DFT results

1. Sr2CaTi2O7 (space group No. 107), +2.25% (100) biaxial strain: PET-MAD-S 1.6 (machine-learned potential) volume 13 Å³/atom
2. CdSn3O4 (space group No. 25): r2SCAN+D3(BJ) volume 17 Å³/atom
3. Ru2Ge3 (space group No. 116), +0.75% (001) biaxial strain: SevenNet-0 (machine-learned potential) strain energy Es 0.922 meV/atom, average in-plane normal stress (+ tensile, − compressive) 1.193 GPa
4. ErHfC4 (space group No. 47): PBEsol a-axis length 2.706 Å, cell parameter along the b axis 3.628 Å, lattice parameter c 6.135 Å, crystallographic density Dx 10.86 g cm⁻³, average nearest-neighbor distance ⟨dNN⟩ 1.883 Å